At the r²SCAN+rVV10 level, MoCl5 adsorbed on bare Ru(0001) (1.01 nm² cell) shows a closest Mo···Ru contact, Mo of the molecule to Ru of the surface of 2.47 Å, a closest Cl···Ru contact, Cl of the molecule to Ru of the surface of 2.39 Å, a largest relative Mo–Cl bond length change (elongation) in the adsorbed molecule of 16 % and a net molecular charge in the adsorbed state (Bader partitioning) of -1.02 e.